{"compound": "Si2CN4", "space_group": "Aea2", "system": "-2% biaxial strain in the (001) plane", "method": "GFN1-xTB (tight binding)", "hole eff. mass (directional harmonic avg.) [m_0]": 2.926, "strain energy Es [meV per atom]": 11.42, "mean in-plane stress (negative in compression) [GPa]": -6.339}